Experimentally, CdS (P63mc) has a C33 of 93.61 GPa (hexagonal, single crystal, 298 K), a C44 of 15.04 GPa (wurtzite), a Poisson's ratio of 0.38 (hexagonal, 293 K, polycrystal average from single-crystal data), a longitudinal speed of sound of 4.47 km/s, a transverse speed of sound of 1.76 km/s and a Debye temperature of 215 K (from elastic constants, low-temperature limit, T = 0). When wurtzite CdS (space group P63mc) is calculated with PBE, the elastic stiffness c33 is 87.44 GPa, the elastic stiffness c44 is 15.19 GPa, the isotropic Poisson ratio (VRH) is 0.355, the speed of sound (longitudinal, polycrystalline) is 4.089 km/s, the polycrystalline transverse sound velocity is 1.941 km/s and the Debye temperature from elastic constants is 219.8 K.